Calculated properties

Calculations on a lone Mo adatom on stepped Cu(111) at the B step (triangular microfacet) with transition-state theory on r2SCAN+rVV10 (remark: this method missed its lab check on barriers; the adatom is metastable, as it's lower once it enters or rearranges the surface; the prefactor is assumed, and may be tenfold off) yield a step-down rate per path via exchange with a step-edge atom at 25 °C of 1.2e+09 s⁻¹, a step-down rate per path via exchange with a step-edge atom at 100 °C of 4.5e+09 s⁻¹ and a step-down rate per path via exchange with a step-edge atom at 250 °C of 2e+10 s⁻¹.

With transition-state theory on RPBE with PBEsol's prefactor, we obtain for an isolated Rh adatom at an Co-alloyed A-type step edge on Rh(111) (Co in alternate edge sites) (remark: the same calculation in r2SCAN+rVV10 missed its lab check on barriers; the added element's arrangement is assumed; the prefactor is assumed, and may be tenfold off) a step-down rate per path via exchange with a step-edge atom at 25 °C of 2.4e+08 s⁻¹, a step-down rate per path via exchange with a step-edge atom at 100 °C of 1.5e+09 s⁻¹, a step-down rate per path via exchange with a step-edge atom at 250 °C of 1.3e+10 s⁻¹ and a step-down rate per path via exchange with a step-edge atom at 400 °C of 4e+10 s⁻¹.